DFT results

When a single Si vacancy in the near-interface region of SiO$_2$ on (111)-oriented Si (3.8 Å into Si from interface 2, 4-fold Si-coordinated site) is calculated with HSE06 (remark: one site in one model; a metastable level; the defect moves or rebonds away from this site; a nearby site is lower; a lower state of another sort isn't counted; this method missed its lab check; includes rebonding), the vertical level above valence band of Si (charge +2 to +1) is 0.24 eV and the mass-weighted displacement ΔQ between the charge states (+2/+1) is 11.1 amu^½ Å. We ran HSE06 on a near-interface V_Si in the HfO$_2$/SiO$_2$/Si(110) gate stack (6.5 Å into the Si from interface 4, the lower (110) face of Si against SiO2, at a site bonded to 4 Si) (remark: one site in one model; a nearby site is lower; a lower state of another sort isn't counted; this method missed its lab check) and found that its vertical level above valence band of Si (charge +1 to 0) is 0.28 eV, its relaxation energy after the vertical transition (charge +1 to 0) is 0.23 eV and its mass-weighted displacement ΔQ between the charge states (+1/0) is 7.1 amu^½ Å.